At the r2SCAN level, tetragonal Cs<sub>2</sub>HgF<sub>5</sub> [P4/mmm] shows a lattice constant a of 6.378 Å and a lattice constant c of 4.592 Å.